1. Cd<sub>2</sub>Zn<sub>5</sub>Te<sub>7</sub> (R3m), +0.5% (0001) biaxial strain: r2SCAN atomic volume 30.6 A^3/atom